First-principles data

## O-vacancy defect in a-In-Ga-Zn-O of metal composition In:Ga:Zn = 1:3:6 (atomic), simulation cell of 154 atoms, sample ID 1
r2SCAN meta-GGA results
remark: a learned potential made the glass; not checked against measurements
effective long-range hopping barrier with the deepest site as energy zero, charge +2: 1.58 eV

## interstitial H in amorphous In-Ga oxide (In:Ga = 1:1), 180-atom sample no. 3
r2SCAN meta-GGA results
remark: a learned potential made the glass; the activation energy is too high, to judge by measurements
effective long-range hopping barrier with the deepest site as energy zero, charge +1: 1.54 eV

## an O vacancy in amorphous In-Zn oxide (In:Zn = 5:1), 174-atom sample no. 1
HSE06 hybrid DFT results
remark: a learned potential made the glass; not checked against measurements
effective long-range hopping barrier with the deepest site as energy zero, charge +2: 1.21 eV

## H interstitial in amorphous InGaZnO$_{4}$ (cooling rate 3 K/ps), simulation cell of 168 atoms, sample ID 1
DD-PBE0 results
remark: a learned potential made the glass; the activation energy is too high, to judge by measurements; corrected for the glass's own relaxation
effective long-range hopping barrier with the deepest site as energy zero, charge +1: 1.50 eV

## vacant O site in amorphous In–Ga oxide (In:Ga = 1:2), simulation cell of 180 atoms, sample ID 6
HSE06 hybrid DFT results
remark: a learned potential made the glass; not checked against measurements; corrected for the glass's own relaxation
effective long-range hopping barrier with the deepest site as energy zero, charge +2: 1.62 eV

## vacant O site in amorphous In–Ga oxide (In:Ga = 1:5), simulation cell of 180 atoms, sample ID 6
r2SCAN meta-GGA results
remark: a learned potential made the glass; not checked against measurements; corrected for the glass's own relaxation
effective long-range hopping barrier with the deepest site as energy zero, charge +2: 1.95 eV

## interstitial H in amorphous In-Ga-Zn oxide (In:Ga:Zn = 2:1:1), 171-atom sample no. 1
DD-PBE0 results
remark: a learned potential made the glass; the activation energy is too high, to judge by measurements
effective long-range hopping barrier with the deepest site as energy zero, charge +1: 1.22 eV

## H at an interstitial site in amorphous In-Ga-Zn oxide (In:Ga:Zn = 2:1:2 at. ratio), simulation cell of 161 atoms, sample ID 1
DD-PBE0 results
remark: a learned potential made the glass; the activation energy is too high, to judge by measurements
effective long-range hopping barrier with the deepest site as energy zero, charge +1: 1.25 eV

## H interstitial in amorphous Ga$_{2}$O$_{3}$, simulation cell of 180 atoms, sample ID 7
HSE06 hybrid DFT results
remark: a learned potential made the glass; the activation energy is too high, to judge by measurements
effective long-range hopping barrier with the deepest site as energy zero, charge +1: 1.30 eV

## H interstitial in an amorphous In-Zn mixed oxide (In:Zn = 1:3 by moles of metal), average of all samples
r2SCAN meta-GGA results
remark: a learned potential made the glass; the activation energy is too high, to judge by measurements
effective long-range hopping barrier with the deepest site as energy zero, charge +1: 1.36 eV

## H interstitial in an amorphous In-Ga mixed oxide (In:Ga = 3:1 by moles of metal), simulation cell of 180 atoms, sample ID 1
DD-PBE0 results
remark: a learned potential made the glass; the activation energy is too high, to judge by measurements
effective long-range hopping barrier with the deepest site as energy zero, charge +1: 1.33 eV

## H at an interstitial site in amorphous In-Ga-Zn oxide (In:Ga:Zn = 3:1:2 at. ratio), simulation cell of 168 atoms, sample ID 5
r2SCAN meta-GGA results
remark: a learned potential made the glass; the activation energy is too high, to judge by measurements
effective long-range hopping barrier with the deepest site as energy zero, charge +1: 1.18 eV

## H interstitial in an amorphous Ga-Zn mixed oxide (Ga:Zn = 2:1 by moles of metal), simulation cell of 168 atoms, sample ID 6
HSE06 hybrid DFT results
remark: a learned potential made the glass; the activation energy is too high, to judge by measurements
effective long-range hopping barrier with the deepest site as energy zero, charge +1: 1.39 eV

## H interstitial in an amorphous Ga-Zn mixed oxide (Ga:Zn = 1:2 by moles of metal), simulation cell of 156 atoms, sample ID 7
HISS results
remark: a learned potential made the glass; the activation energy is too high, to judge by measurements
effective long-range hopping barrier with the deepest site as energy zero, charge +1: 1.63 eV

## H at an interstitial site in amorphous In-Ga-Zn oxide (In:Ga:Zn = 1:2:1 at. ratio), simulation cell of 171 atoms, sample ID 2
HSE06 (relaxed in HSE06) results
remark: a learned potential made the glass; the activation energy is too high, to judge by measurements
effective long-range hopping barrier with the deepest site as energy zero, charge +1: 1.29 eV

## vacant O site in amorphous In–Ga oxide (In:Ga = 2:1), simulation cell of 180 atoms, sample ID 7
HSE06 hybrid DFT results
remark: a learned potential made the glass; not checked against measurements; corrected for the glass's own relaxation
effective long-range hopping barrier with the deepest site as energy zero, charge +2: 1.41 eV